Computed values

Within r2SCAN, orthorhombic Ga<sub>3</sub>N<sub>2</sub>P in Imm2, no. 44 is found to have an a-axis lattice constant of 3.401 Å, a unit-cell edge length b of 10.25 Å and a cell parameter along the c axis of 4.789 Å.